DFT results

crystal & space group & theory & result \\
\hline
Ti$_3$Mo$_2$Pt & Cmmm & DFT-r2SCAN & electrons per atom (filled shells, Ti 3d) 2.8; band centre from the Fermi level (filled shells, Ti 3d) -1.78 eV; electrons per atom (filled shells, Mo 4d) 5.5; band centre from the Fermi level (filled shells, Mo 4d) -1.80 eV; electrons per atom (filled shells, Pt 5d) 8.8; band centre from the Fermi level (filled shells, Pt 5d) -4.34 eV \\
Y$_3$Pt$_2$Zn$_9$ & Immm & DFT-r2SCAN & electrons per atom (filled shells, Y 4d) 2.7; band centre from the Fermi level (filled shells, Y 4d) -2.33 eV; electrons per atom (filled shells, Pt 5d) 9.2; band centre from the Fermi level (filled shells, Pt 5d) -3.41 eV; electrons per atom (filled shells, Zn 3d) 10; band centre from the Fermi level (filled shells, Zn 3d) -7.49 eV \\
YHfAs$_2$ & R-3m & DFT-r2SCAN & electrons per atom (filled shells, Y 4d) 2.1; electrons per atom (filled shells, Hf 5d) 2.9; electrons per atom (filled shells, As 4s) 1.5; band centre from the Fermi level (filled shells, As 4s) -11.73 eV; electrons per atom (filled shells, As 4p) 3.9; band centre from the Fermi level (filled shells, As 4p) -3.72 eV \\
Au4In2Sn & R-3m & DFT-r2SCAN & electrons per atom (filled shells, Sn 5s) 1.7; band centre from the Fermi level (filled shells, Sn 5s) -7.00 eV; electrons per atom (filled shells, Sn 5p) 2.5; band centre from the Fermi level (filled shells, Sn 5p) -3.66 eV \\
SrNi4Sn2 & I4/mcm & DFT-r2SCAN & electrons per atom (filled shells, Ni 3d) 9.0; band centre from the Fermi level (filled shells, Ni 3d) -1.66 eV; electrons per atom (filled shells, Sn 5s) 1.5; band centre from the Fermi level (filled shells, Sn 5s) -8.13 eV; electrons per atom (filled shells, Sn 5p) 3.3; band centre from the Fermi level (filled shells, Sn 5p) -3.39 eV \\
ordered CuIn$_{1.5}$Ga$_{4.5}$ & Immm & DFT-r2SCAN & electrons per atom (filled shells, Cu 3d) 9.7; band centre from the Fermi level (filled shells, Cu 3d) -3.51 eV; electrons per atom (filled shells, In 5s) 1.3; band centre from the Fermi level (filled shells, In 5s) -4.17 eV; electrons per atom (filled shells, In 5p) 1.5; band centre from the Fermi level (filled shells, In 5p) -4.38 eV \\
Ti$_2$CrPtN & P4/mmm & DFT-r2SCAN & electrons per atom (filled shells, N 2p) 4.2; band centre from the Fermi level (filled shells, N 2p) -6.01 eV \\
Ag$_8$GeTe$_6$ & P1 & r²SCAN+rVV10 & electrons per atom (filled shells, Ag 4d) 9.9; band centre from the valence band top (filled shells, Ag 4d) -4.33 eV; electrons per atom (filled shells, Ge 4s) 1.4; band centre from the valence band top (filled shells, Ge 4s) -9.85 eV; electrons per atom (filled shells, Ge 4p) 2.5; electrons per atom (filled shells, Te 5s) 1.8 \\
ordered Mg$_{0.25}$Cd$_{0.25}$Zn$_{0.5}$S & I-42m & DFT-r2SCAN & electrons per atom (filled shells, Cd 4d) 10; band centre from the valence band top (filled shells, Cd 4d) -7.45 eV; electrons per atom (filled shells, Zn 3d) 10; band centre from the valence band top (filled shells, Zn 3d) -5.82 eV; electrons per atom (filled shells, S 3p) 5.3; band centre from the valence band top (filled shells, S 3p) -2.06 eV \\
RhSeF & P3m1 & r²SCAN+rVV10 & electrons per atom (filled shells, Rh 4d) 7.8; band centre from the valence band top (filled shells, Rh 4d) -2.19 eV; electrons per atom (filled shells, Se 4p) 3.9; band centre from the valence band top (filled shells, Se 4p) -3.77 eV; electrons per atom (filled shells, F 2p) 5.6; band centre from the valence band top (filled shells, F 2p) -4.85 eV \\
Cs$_2$RbPuBr$_6$ & P2$_1$/c & r²SCAN+U & electrons per atom (filled shells, Cs 5p) 6.0; band centre from the valence band top (filled shells, Cs 5p) -7.51 eV; electrons per atom (filled shells, Rb 4p) 6.0; band centre from the valence band top (filled shells, Rb 4p) -10.03 eV; electrons per atom (filled shells, Pu 6d) 1.9; electrons per atom (filled shells, Pu 5f) 5.2 \\
γ-MnO$_2$ & C2/m & r²SCAN+U & electrons per atom (filled shells, Mn 3d) 4.8; band centre from the valence band top (filled shells, Mn 3d) -4.35 eV; electrons per atom (filled shells, O 2p) 4.9; band centre from the valence band top (filled shells, O 2p) -3.41 eV \\
Y$_2$ZnGe$_2$ & C2/m & DFT-r2SCAN & electrons per atom (filled shells, Ge 4p) 3.3; band centre from the Fermi level (filled shells, Ge 4p) -2.88 eV \\
Ca$_2$Au$_3$ZnGe$_4$ & P-4m2 & DFT-r2SCAN & electrons per atom (filled shells, Ge 4p) 3.3; band centre from the Fermi level (filled shells, Ge 4p) -3.29 eV \\
K2AcUSe4 & P2/m & r²SCAN+rVV10 & electrons per atom (filled shells, K 3p) 6.0; band centre from the valence band top (filled shells, K 3p) -15.03 eV; electrons per atom (filled shells, Ac 6d) 1.8; electrons per atom (filled shells, Ac 5f) 0.4; band centre from the valence band top (filled shells, Ac 5f) -3.10 eV; electrons per atom (filled shells, U 6d) 1.9 \\
Nb$_2$TeO$_8$ & C2/m & DFT-r2SCAN & electrons per atom (filled shells, O 2p) 4.9; band centre from the valence band top (filled shells, O 2p) -2.04 eV \\